Computed values

We ran HSE06 on F_i in cubic BN (q = +1) (remark: from a small supercell, whose images affect the defect strongly) and found that its shortest F–N interatomic distance is 1.35 Å, its k_stretch(F–N) for the nearest N is 33.5 eV/Å², its shortest F–B interatomic distance is 1.37 Å, its k_stretch(F–B) for the nearest B is 23.5 eV/Å², its 2nd shortest F-N interatomic distance around F is 1.89 Å and its F–N stretching force constant for the 2nd nearest N atom is 18.3 eV/Å².